First-principles data

a-InGaO (In:Ga = 1:5), In atom (bonded to 5 O and 1 H; to 6 O without the defect; 1.97 Å from the defect) at an O vacancy holding one H (charge +1; as H on metal; the missing O was bonded to 1 In and 2 Ga; nearest metals Ga at 1.7 Å, In at 2.1 Å, Ga at 2.3 Å, Ga at 3.2 Å and Ga at 3.4 Å) | HSE06 on r2SCAN geometries (remark: such values missed their lab check, which had only other elements; a learned potential made the glass) | nuclear quadrupole interaction constant C_Q(¹¹⁵In): 360 MHz
O-decorated Σ3(111)/[11̄0] coherent twin GB in fcc-Ir, on Ir sites, solute coverage 3.12 atoms/nm² | PBEsol + Landauer transport (remark: the same calculation in r2SCAN missed its lab check on pure metals' clean boundaries; may not be converged) | excess specific resistance relative to the clean boundary: 0.291 fΩ m² | RA product: 0.387 fΩ m² | mean electron reflectance: 42.5 % | G/A (Landauer): 1.099 ×10¹⁵ S/m²
Br-covered InP(110) at a coverage of 12.2 Br atoms/nm², starting from the clean surface, surface area of 1.47 nm² per cell | r2SCAN+rVV10 (remark: a rebuilt layer, which a real surface needn't reach; this method missed its lab check on level shifts) | valence band maximum of the slab's upper half relative to vacuum: -6.35 eV | local LUMO energy in the slab's upper half (vacuum level as zero): -5.02 eV
bare α-Al2O3(0001), gain peak (mostly the rock of CH3 bonded to N; the 3rd highest in wavenumber of 4 such) in the infrared difference spectrum (after less before, reacting groups only, field normal to the surface, 20 cm-1 line width) of the step SiMe2(NMe2)2 → SiMe2(NMe2)* + NMe2*, 1.4 nm² cell | r2SCAN+rVV10 (remark: not checked against measurements; other bonds also changed, which the equation doesn't show; the product may have lower forms) | IR intensity increase ΔI per cell, as one line of the same peak height: 1.7 km/mol